formula, symmetry, case, method, remark, result
"Si(100)-(2×1), with one Cl on each dimer atom", -, "reaction Cl* + SiH4 → H* + SiH3Cl, 1.18 nm² cell, gas at 10 Pa", transition-state theory on ωB97M-V//r²SCAN+rVV10, r2SCAN+rVV10 missed its lab check on sticking probabilities, Arrhenius activation energy of the reaction from the adsorbed state (250 °C) 1.63 eV; log10 of the rate constant of the reaction from the adsorbed state in s⁻¹ (250 °C) -5.2; log10 of the reverse rate constant in s⁻¹ (250 °C) -2.6; log10 of the reaction probability per collision (250 °C) -17.9
wz-AlN with a cation-site Nd concentration of 4.17%, -, "0 GPa, Al₄₆Nd₂N₄₈ quasirandom supercell, single configuration", DFT (r2SCAN), not checked against measurements, lattice constant a 3.141 Å; lattice constant c 5.028 Å
La4Rh3, I-43d, r2SCAN structure, PBEsol + Boltzmann transport with a constant mean free path, the same calculation in r2SCAN missed its lab check, ordinary weak-field Hall coefficient at 295 K (negative if electron-like) -1.70 ×10⁻¹⁰ m³/C
the gas-phase reaction Hf(MeCp)(NMe2)3 → Hf(MeCp)H(NMe2)2 + MeN=CH2, -, -, CCSD(T)//PBE0-D3(BJ), not checked against measurements, activation enthalpy at 298 K (one step) 190.4 kJ/mol
wz-GaN with a cation-site Er concentration of 25%, -, "fully relaxed, single Ga₃₆Er₁₂N₄₈ SQS, single domain", DFT (r2SCAN), not checked against measurements, elastic constant C11 266 GPa; elastic constant C12 129 GPa; elastic constant C13 114 GPa; elastic constant C33 252 GPa; elastic constant C44 73 GPa
gas-phase fragmentation of the rearranged PtS₂⁺ cation to PtS⁺ and atomic sulfur, -, -, ωB97M-V//ωB97X-D3(BJ), "not checked against measurements; unsure, as CCSD(T) disagrees; a ground state's spin is unsure", dissociation energy at 0 K 3.23 eV
SrPt2As2, P21/c, "r2SCAN structure, axes b < c < a", r²SCAN + Boltzmann transport with a constant relaxation time, this method missed its lab check on Hall coefficients for a constant mean free path; a component's sign depends on the scattering that is assumed; so anisotropic that a polycrystal's value can lie far from the mean, ordinary weak-field Hall coefficient at 295 K (negative if electron-like) (averaged over directions) 4.85 ×10⁻¹⁰ m³/C
alpha-Al₂O₃, -, "Al vacancy, charge -1, spin 1, about C1 symmetry, nucleus: O with 3 Al at 1.77 to 1.84 Å, 3.12 Å from the atom with the most spin", hybrid DFT (HSE06), "the sign means little, as η is near 1", quadrupole coupling eQVzz/h of ¹⁷O -1.86 MHz; field-gradient asymmetry η 0.93